DFT results

reaction of MoO2Br2 with Si2Cl6 to form MoO2(SiCl3)Br and SiBrCl3 in the gas phase by ωB97X-D3(BJ) (remark: a species has a lower, rearranged form) -> Mo-Si distance (new bond in the first product) 2.53 Å, Mo-Si Mayer bond order (new bond in the first product) 0.89, Hirshfeld charge on the Mo in the first product 0.74 e
a C vacancy near the interface of SiO2 on the polar faces of 4H-SiC (model 3), 6.4 Å into the 4H-SiC from interface 1, the Si face, (0001), of 4H-SiC against SiO2, at a site bonded to 4 Si by DFT-HSE06 (remark: one site in one model; this method missed its lab check) -> isotropic Si-29 hyperfine coupling of the atom with the most spin (charge state +1) -157.5 MHz
aqueous reaction of OH⁻ and N(CH3)4⁺ with Si(NHSiH3)F2-NHSiH3 (a model cluster for Si3N4) that breaks the Si–N bond, 3 further explicit waters, etchant at 1 mol/L, its parts already together, associative path by ωB97M-V/SMD//B3LYP-D4 (remark: this method missed its lab check; in ωB97M-V/SMD it lies below a neighboring minimum, so is no barrier from that side) -> Gibbs energy of the third transition state relative to the separated reactants (Si-N breaks and H transfer, 25 °C) -8.9 kJ/mol
a-In–Ga–Zn–O with cation ratio In:Ga:Zn = 10:1:1, O atom (bonded to 3 In and 1 Zn; 3.32 Å from the defect) at an O vacancy holding two H (charge +2; as one H on metal and a hydroxyl; the missing O was bonded to 2 Ga and 1 Zn; nearest metals Ga at 1.8 Å, Zn at 1.9 Å, Ga at 2.8 Å, Ga at 3.2 Å and In at 3.5 Å) by DFT-r2SCAN (remark: such values missed their lab check; a learned potential made the glass) -> quadrupole coupling C_Q of ¹⁷O 2.59 MHz, field-gradient asymmetry η 0.75